SiSSe in C2/m, As substituting for S, 25% As by TASK => calculated gap between filled and empty levels 1.411 eV
In7P4Sb3 in P1, neutral P vacancy (V_P) (site 4 of 4), 28-atom cell by HSE06 hybrid DFT => calculated gap between filled and empty levels 0.000 eV